DFT results

Task: estimate the r²SCAN result for N on O's site next to interstitial H in hexagonal La2O3 [P-3m1].
Answer: metastable (4+/3+) charge transition level above the VBM 0.69 eV, metastable (+/0) charge transition level above the VBM 0.47 eV, metastable (0/-) charge transition level above the VBM 4.13 eV and metastable (-/2-) charge transition level above the VBM 2.55 eV

Q: What does r²SCAN give for O-site C (CO) in m-zirconia (remark: the host may rearrange around C_O(+4))?
A: The metastable (5+/4+) charge transition level above the VBM is 1.02 eV.

Task: estimate the r²SCAN result for an O vacancy neighboring Ge-site Y (VO–YGe) in alpha-quartz germanium dioxide (remark: the host may rearrange around Y_Ge–v_O(-1)).
Answer: metastable (0/-) charge transition level above the VBM 2.73 eV

Q: What does PBE0 give for Al-site Ge (GeAl) in α-alumina (remark: some electrons of Ge_Al(-3) may be the host's own)?
A: The metastable (2-/3-) charge transition level above the VBM is 8.16 eV.